DFT results

formula	symmetry	case	theory	remark	result
K2Rb2CsH5	C2/m, No. 12	-	PBEsol	-	average volume per atom 25.3 A^3/atom
SrAgSi	P63/mmc	-	WC	-	lowest optical phonon frequency at Γ (imaginary shown as negative) 73.27 1/cm
VNb2HfC4	P4/mmm, No. 123	-	HSE06	-	mean density of states in a window of roughly ±0.2 eV centred on EF 0.366 states/eV per atom
Zn2RuLa3	P4/mmm, No. 123	-0.8% (001) biaxial strain	HSE06	-	mean density of states in a window of roughly ±0.2 eV centred on EF 0.863 states/eV per atom; strain energy per atom 0.562 meV per atom; direction-averaged in-plane stress σip (positive for tension) -0.636 GPa
InY2N	P63/mmc, No. 194	-	PBEsol	-	computed VBM–CBM gap 0.00 eV
hafnium germanate (HfGeO4)	I41/a, No. 88	+1.2% (001) biaxial strain	PBEsol	-	static dielectric constant 18.2
MgCdHgS3	Cm	-	r2SCAN-L	doubtful: it includes the strain energy of another functional's geometry	formation energy per atom -0.84 eV/atom
ZnBeSe2	P3m1, No. 156	-	PET-MAD-S 1.6 (machine-learned potential)	-	average volume per atom 20.0 A^3/atom
BaCu2Al	R-3m	+1.5% uniaxial strain along [0001]	r2SCAN	-	lowest optical phonon frequency at Γ (imaginary shown as negative) 52.47 1/cm
AuYS2	R-3m, No. 166	-	HSE06	-	formation energy per atom -1.49 eV/atom
SbFeO3	Pm, No. 6	-	HSE06	not the ground state	computed VBM–CBM gap 2.28 eV
Sn2S2SeTe	P3m1	+1% uniaxial strain along [1-100], other dimensions held	vdW-DF-cx	-	mean density of states in a window of roughly ±0.2 eV centred on EF 0.245 states/eV per atom; strain energy per atom 0.560 meV per atom; applied uniaxial stress (σ > 0 for tension) 0.782 GPa
MnNbTa	Imma, No. 74	-	PET-OMat-S (machine-learned potential)	-	K0 202 GPa
SnSc2N	R-3m, No. 166	-	PBEsol	-	mean density of states in a window of roughly ±0.2 eV centred on EF 0.278 states/eV per atom; average vF 5.644 10⁵ m/s; Hill shear modulus 73.92 GPa; Young's modulus E in the Hill approximation 182.8 GPa; elastic stiffness c11 231.9 GPa; elastic stiffness c12 65.04 GPa
Zr3MgN	Pm-3m, No. 221	-	PET-OMAD-S (machine-learned potential)	-	formation energy per atom -0.83 eV/atom
Rh2FeSc3	P4/mmm, No. 123	-	PBEsol	-	elastic stiffness c13 89.42 GPa; elastic stiffness c33 246.0 GPa; elastic stiffness c44 49.73 GPa; maximum local spin moment 0.256 Bohr magnetons; νH 0.316; vL (polycrystal) 5.597 km s⁻¹
AuCuIn2Se4	I-4	-	SevenNet-l3i5 (machine-learned potential)	-	formation energy per atom -0.36 eV/atom
Y4SeO3F4	I4mm, No. 107	-	PBEsol	-	max. Γ phonon freq. (computed cell) 488.9 1/cm
BeCd3O4	I-42m	-	MACE-MPA-0 (machine-learned potential)	-	average volume per atom 13.6 A^3/atom
Sb2AsP9	P1	-	rVV10	-	lattice constant a 5.753 Å; lattice parameter b 6.800 Å; lattice parameter c 7.244 Å; mass per unit volume 3.685 g/cc; average distance from each atom to its closest neighbor 2.352 Å
Rh2Cl2I3Br	P1	-	r2SCAN+D3(BJ)	-	max. Γ phonon freq. (computed cell) 287.7 1/cm; ΔH_mix relative to RhClI2 (C2/m) and RhClBr2 (C2/m) 2.256 meV per atom
Bi2BaO6	P-31m, No. 162	-	HSE06	-	formation energy per atom -1.32 eV/atom
Li2CaMgBr5Cl	P1	-	r2SCAN+D3(BJ)	doubtful: it includes the strain energy of another functional's geometry	ΔH_mix relative to Li2CaMgCl6 (R3) and Li2CaMgBr6 (R3) 0.971 meV per atom
Al5P2AsSb2	I-4m2, No. 119	-	PET-MAD-S 1.6 (machine-learned potential)	-	average volume per atom 24.4 A^3/atom
Si2CGe	Pmn21, No. 31	-	BEEF-vdW	-	average volume per atom 15.1 A^3/atom
Cu3Au2	I4/mmm, No. 139	at 12 GPa	HSE06	-	mean density of states in a window of roughly ±0.2 eV centred on EF 0.216 states/eV per atom
LaIBr2	Cmc21	-	optB88-vdW	-	average volume per atom 34.6 A^3/atom
AlWS4	Cmmm, No. 65	-	r2SCAN	-	mass per unit volume 4.926 g/cc; average distance from each atom to its closest neighbor 2.352 Å; lattice constant a 7.914 Å; lattice parameter b 8.429 Å; lattice parameter c 3.427 Å; average distance from the S site to its 3 nearest neighbors 2.393 Å
InRbSbH	P3m1, No. 156	-	SevenNet-0+D3(BJ) (machine-learned potential)	-	elastic stiffness c44 7.73 GPa; νH 0.314; vL (polycrystal) 2.368 km s⁻¹; polycrystalline shear wave velocity 1.234 km s⁻¹; θD from the mean sound velocity 132.3 K
B3AlNSb3	R3m, No. 160	-	PET-OMAD-S (machine-learned potential)	-	average volume per atom 16.6 A^3/atom
Hg3Pb2Te5	I-4m2, No. 119	-	evGW0@r2SCAN	-	computed minimum direct band gap 1.065 eV
MnRb2CsO4	I-4, No. 82	-	HLE17	-	magnetization M 0.25 μB per atom